C in Fd-3m, Be on C's site next to interstitial C, in its lowest form at each charge by HSEsol (remark: the spin is unsure) → relaxation volume (charge -2, Fermi level at the valence band top) 13.3 Å³, relaxation volume (charge -2, Fermi level at the conduction band bottom) 11.6 Å³, slope of the formation energy with tensile biaxial strain in the (001) plane (charge -2, Fermi level at the valence band top, minimum over orientations) -1064 meV/%, slope of the formation energy with tensile biaxial strain in the (001) plane (charge -2, Fermi level at the valence band top, maximum over orientations) -377 meV/%, slope of the formation energy with tensile strain under uniaxial stress along [110] (charge -2, Fermi level at the valence band top, minimum over orientations) -545 meV/%, slope of the formation energy with tensile strain under uniaxial stress along [110] (charge -2, Fermi level at the valence band top, maximum over orientations) -161 meV/%